At the PBEsol level, Bi$_2$In$_3$K$_3$ (P-6m2, #187) (with the lattice vectors of K$_3$Ag$_3$Bi$_2$) shows a DOS near E$_F$ (about ±0.2 eV) of 0.494 states/eV per atom. At the PBE level, a 2D sheet of Mo$_2$Se$_8$TaW shows a DOS near E$_F$ (about ±0.2 eV) of 0.484 states/eV per atom. According to PBE+D3(BJ), Se$_6$SnTaZr (P3m1, #156) (at p = 4 GPa) has a DOS near E$_F$ (about ±0.2 eV) of 0.303 states/eV per atom. At the r2SCAN level, CuMoNi (P3m1, #156) (with the lattice vectors of CoNiCu) shows a DOS near E$_F$ (about ±0.2 eV) of 0.897 states/eV per atom and an average Fermi velocity of 4.667 10⁵ m/s.